{"compound": "In2NZr6", "space_group": "P4/mmm", "system": "+1% uniaxial strain along [110], other dimensions held", "method": "BEEF-vdW", "DOS within ~0.2 eV of EF [states/eV per atom]": 1.032}